{"formula": "TiSn3Se8", "case": "sheet, +1.5% uniaxial strain in its plane, at right angles to a shortest lattice vector, other dimensions held", "xc": "PET-OMAD-S (machine-learned potential)", "E_strained − E_unstrained [meV/atom]": 1.562, "in-plane uniaxial stress (+ tensile, − compressive) [N/m]": 0.811}
{"formula": "trigonal ruthenium copper fluoride (RuCuF₆)", "sg": "P3̄1c", "xc": "PBEsol", "remark": "without LO-TO splitting", "highest Γ-point phonon frequency [cm-1]": 609}
{"formula": "In4GaP3As2", "sg": "Cm", "xc": "PBEsol", "cell volume per atom [Å³ per atom]": 25.3}
{"formula": "cubic intermetallic Ta₃Ni", "sg": "Pm3̄n", "xc": "r2SCAN+rVV10", "DOS near EF (about ±0.2 eV) [states/eV per atom]": 0.920}